Computed values

Calculations on a substitutional antimony impurity at the tungsten site (Sb_W) in tungstenite (WS2) in P6_3/mmc, hexagonal with DD-RSH-CAM yield a Sb–S nearest-neighbour bond length for charge -1 of 2.48 Å and a magnitude of the Sb displacement from its lattice site for defect charge -1 of 0.11 Å.
With DD-RSH-CAM, we obtain for a substitutional antimony impurity at the molybdenum site (Sb_Mo) in rhombohedral MoS2 a Sb–S nearest-neighbour bond length for charge 0 of 2.50 Å, a magnitude of the Sb displacement from its lattice site for defect charge 0 of 0.04 Å, a Sb–S nearest-neighbour bond length for charge -1 of 2.50 Å and a magnitude of the Sb displacement from its lattice site for defect charge -1 of 0.01 Å.
Calculations on a substitutional antimony impurity at the sulfur site (Sb_S) in cubic CdS in F-43m, cubic with r2SCAN yield a Sb–S nearest-neighbour bond length for charge +5 of 2.45 Å, a magnitude of the Sb displacement from its lattice site for defect charge +5 of 2.05 Å, a Sb–S nearest-neighbour bond length for charge +3 of 2.51 Å, a magnitude of the Sb displacement from its lattice site for defect charge +3 of 1.48 Å, a Sb–Cd nearest-neighbour bond length for charge 0 of 2.68 Å and a magnitude of the Sb displacement from its lattice site for defect charge 0 of 0.03 Å.
Calculations on a substitutional antimony impurity at the hafnium site (Sb_Hf) in 1T-HfS2 with DD-RSH-CAM (remark: this charge state isn't settled) yield a Sb–S nearest-neighbour bond length for charge +1 of 2.50 Å, a magnitude of the Sb displacement from its lattice site for defect charge +1 of 0.00 Å, a Sb–S nearest-neighbour bond length for charge -1 of 2.61 Å and a magnitude of the Sb displacement from its lattice site for defect charge -1 of 0.01 Å.
Calculations on a substitutional antimony impurity at the selenium site (Sb_Se) in Zn4SeS3 in P-43m, cubic (alloy with ordered site occupancies) with HSE06 yield a Sb–S nearest-neighbour bond length for charge +5 of 2.45 Å, a magnitude of the Sb displacement from its lattice site for defect charge +5 of 1.91 Å, a Sb–Zn nearest-neighbour bond length for charge +1 of 2.61 Å, a magnitude of the Sb displacement from its lattice site for defect charge +1 of 0.05 Å, a Sb–Zn nearest-neighbour bond length for charge 0 of 2.52 Å and a magnitude of the Sb displacement from its lattice site for defect charge 0 of 0.05 Å.